Simulation summary

Task: estimate the mBJ result for a neutral Li-on-Sb antisite in NaLi2Sb (space group Fm-3m) (32-atom cell).
Answer: maximum site-projected spin moment 0.112 μ_B

Q: What does PBEsol+U give for a Pt_{Ti} center in Tl2InTiCl6 (space group R-3, #148) (1 in every 4 substituted)?
A: The maximum site-projected spin moment is 0.727 μ_B.

Task: estimate the MS0 result for a neutral V_{Br} center (site 1 of 2) in KScIn2Br6 (space group R3, #146) (30-site supercell).
Answer: maximum site-projected spin moment 0.173 μ_B

Q: What does DFT (PBEsol) give for Cs2NaUCl6 (space group Fm-3m)?
A: The maximum site-projected spin moment is 2.620 μ_B.

Q: What does vdW-DF2 give for a Se_{Cl} center (next to 6 Cs) in Cs3Ag2Cl3Br2 (space group Fmmm, #69) (1 in every 9 substituted) (remark: doubtful: the result may have an error that comes from the set-up or the analysis)?
A: The maximum site-projected spin moment is 0.471 μ_B.

Q: What does HISS give for Sc2CrF8 (110) (space group C2/m, #12) (10.2-Å-thick slab)?
A: The maximum site-projected spin moment is 3.328 μ_B.

Task: estimate the DFT (r2SCAN) result for ZnBi2MnO6 (space group R3, #146).
Answer: maximum site-projected spin moment 2.621 μ_B

Q: What does r2SCAN+rVV10 give for TiTaO4 (001) (space group P2/c, #13) (5.0-Å-thick slab)?
A: The maximum site-projected spin moment is 0.412 μ_B.